Computed values

Formula	Space group	Case	Functional	Remark	Result
PdZnIn4	P4/mmm	(101) surface, 11.1 Å film	r2SCAN+SOC	doubtful: it includes the strain energy of another functional's geometry	surface energy γ 0.7 J m⁻²
orthorhombic Hf2MoZn2	Cmmm	(100)-oriented surface, d_slab = 5.4 Å	BEEF-vdW	doubtful: it includes the strain energy of another functional's geometry	surface energy γ 1.7 J m⁻²
trigonal Nb3W9S17ClTe6	P31m	-	rVV10	-	near-Fermi-level density of states (DOS, window half-width ≈ 0.4 eV) 0.252 states/eV per atom
monoclinic Y3CoTe	P21/m	-	GGA-PBEsol	-	atomic volume 25 Å^3/atom
orthorhombic MgHf2O5	Cmcm	(010)-oriented surface, d_slab = 10.3 Å	LAK	-	E_vac − E_CBM 3.7 eV
Pt3S2Te3Se	-	nanosheet	PET-MAD-S 1.6 (machine-learned potential)	-	E_mix (reference: Pt3S2Se4 and Pt3S2Te4 sheets of the same type) 5.919 meV atom⁻¹
rhombohedral BaIrRhCu	R3m	-	GGA-PBEsol	-	E_form -0.1 eV/atom
orthorhombic lanthanum indate	-	Y_In defect, 1 in every 8 substituted	HSE	-	calculated largest eigenvalue gap in the neighborhood of the Fermi level 4.642 eV; calculated highest occupied to lowest unoccupied eigenvalue gap 4.642 eV
monoclinic ordered Na0.5Li0.5RuO3	C2	-	r²SCAN	-	average distance from Li to its 6 nearest neighbors 2.192 angstrom; average distance from Na to its 6 nearest neighbors 2.242 angstrom
orthorhombic Mg2C3 (magnesium sesquicarbide)	Pnnm	(001)-oriented surface, d_slab = 3.7 Å	GGA-PBEsol	-	VBM depth below vacuum 3.9 eV
tetragonal Zr2PdSb3	P-4m2	-	GGA-PBEsol	-	near-Fermi-level density of states (DOS, window half-width ≈ 0.4 eV) 0.550 states/eV per atom
rhombohedral ordered Hg0.2Zn0.8Se0.4Te0.6	R3m	(11-20)-oriented surface, d_slab = 6.3 Å	r²SCAN	-	VBM depth below vacuum 5.5 eV
orthorhombic La2AgCu3	Fmmm	Au_Ag defect, 1 in every 6 substituted	r²SCAN	-	near-Fermi-level density of states (DOS, window half-width ≈ 0.4 eV) 0.643 states/eV per atom
MoRh2Co	I4/mmm	(100) surface, 7.5 Å film	r2SCAN+rVV10	-	total magnetic moment per atom 0.5 μB per atom
tetragonal Pb2FeNbO6	I4/mmm	Tl_Pb defect, 1 in every 6 substituted	GGA-PBEsol	not the ground state; doubtful	total spin magnetic moment of the cell 12.76 Bohr magnetons
orthorhombic CaNiGa2	Cmcm	(001)-oriented surface, d_slab = 10.3 Å	optPBE-vdW	doubtful: it includes the strain energy of another functional's geometry	surface energy γ 1.2 J m⁻²